clean (0001) surface of ruthenium, band of the rock of CH3 bonded to C (mixed with the C-C stretch of CH3 bonded to C; the 3rd highest in wavenumber of 5 such; 4 modes per cell) at the reacting site after the step SiH3(NiPr2) → SiH3* + NiPr2*, 1.0 nm² cell by r2SCAN+rVV10 (remark: such values missed their lab check in r2SCAN+rVV10; the product may have lower forms) → lowest harmonic frequency in the band 896 cm^-1, upper end of the band's harmonic frequency range 943 cm^-1
coherent epitaxial film of Al₀.₂₅Ga₀.₇₅N on the (0001) surface of GaN, interstitial H (charge +1; 2.4 Å into the GaN from the interface at the Ga face (0001) of GaN; nearest its centre are H at 0.0 Å, N at 1.0 Å and Ga at 2.0 Å) in a stack by PBEsol on HSE06 geometries (remark: atoms' shifts narrowly missed their lab check; one small model of the interface; the alloy is an ordered stand-in) → mean initial-state N 1s core-level shift (CLS) in binding energy due to the defect for 4 atoms at 3.3 Å from its centre 0.31 eV, mean initial-state Ga 2p core-level shift (CLS) in binding energy due to the defect for 2 atoms at 3.3 Å from its centre 0.33 eV
hydroxylated (101) face of α-cristobalite SiO₂ with 4.9 OH nm⁻² present as single silanols, band of the torsion of OH bonded to Ge (mixed with the torsion of OH bonded to Si; the lower in wavenumber of 2 such; one mode per cell) at the reacting site after the step Ge-O-H* + Hf(NMe2)4 → Ge-O-Hf(NMe2)3* + HNMe2 (earlier: GeCl4 binds at O-H and loses Cl as HCl, then H2O replaces the grafted group's Cl with OH, releasing HCl (three times)), 1.6 nm² cell by r2SCAN+rVV10 (remark: the product may have lower forms; less sure, as it couples to atoms that were held) → fraction of the band's vibrational character from the assigned motion 50 %
alpha-Al2O3 (space group R-3c), Y on Al's site next to Zn on Al's site, charge +1, spin 1, about C1 symmetry, nucleus: Al with 6 O at 1.83 to 2.01 Å, 1.89 Å from the atom with the most spin by HSE (remark: the isotropic part lacks core polarization) → smallest-magnitude principal value of the ²⁷Al hyperfine tensor -11.5 MHz, ²⁷Al principal hyperfine constant A_ii (middle in magnitude) -13.0 MHz, principal ²⁷Al hyperfine coupling of largest magnitude -13.6 MHz
beta-Si3N4 (space group P63/m), interstitial O next to interstitial O, net spin 0 μB at charge 0 and 1 μB at charge -1, in a metastable form at charge -1 by HISS + one-dimensional multiphonon theory with HSE06 coupling (remark: a lower electronic state was found; depends on where the coupling is taken; such values missed their lab check badly, and real capture can be far faster) → hole capture cross-section σ_p at room temperature via direct multiphonon emission, defect charge q = -1 before capture 3e-15 cm²
amorphous oxide of Ga and Zn in the atomic ratio 5:1, Ga atom (bonded to 4 O; 3.59 Å from the defect) at an O vacancy with one H 2.2 Å away (charge -1; as H on metal; the missing O was bonded to 2 Ga and 1 Zn; the metals nearest to the vacant site are Ga at 1.4 Å, Ga at 1.6 Å, Zn at 2.4 Å, Ga at 2.7 Å and Zn at 3.1 Å) by HSE06 on r2SCAN geometries (remark: such values missed their lab check; a learned potential made the glass; metals trap two of the electrons) → ⁷¹Ga NMR quadrupolar coupling parameter C_Q -7.4 MHz
CH₃C(CH₃)NCCH₂_ad → CH₃CCH₃_ad + CH₂CN_ad on NiSi(010) (Ni/Si-term., b < a < c) by rev-vdW-DF2 (remark: this method missed its lab check) → activation energy (E_a) relative to the adsorbed reactant state 1.22 eV
B4 OZn, Zn monovacancy paired with an Ag dopant on a Zn site (V_Zn–Ag_Zn), charge +1, spin 1, about C1 symmetry, nucleus: O with 3 Zn at 2.02 to 2.03 Å, 3.65 Å from the atom with the most spin by r2SCAN on HSE06 geometries (remark: the ground state is unsure) → e²qQ/h for ¹⁷O -5.83 MHz, Voronoi atomic spin population ρ 0.521 electrons